With r²SCAN+SOC, we obtain for CoIrGe2 in Pmn21 (-1% uniaxial strain along [010]) a DOS near E$_{F}$ (about ±0.2 eV) of 0.704 states/eV per atom.